First-principles data

Compound; System; Theory; Remark; H binding energy relative to interstitial H 6.0 Å into a-InGaZnO₄, positive if bound, EF at the CBM of a-InGaZnO₄ [eV]
carbon substituting for oxygen together with added hydrogen near the amorphous SiO₂/amorphous InGaZnO₄ interface; 6.4 angstroms inside the InGaZnO₄ (amorphous) from interface 2; HSE; "one site in one model; includes a wider rearrangement of the stack; an unsure charge correction; not checked against measurements"; 0.32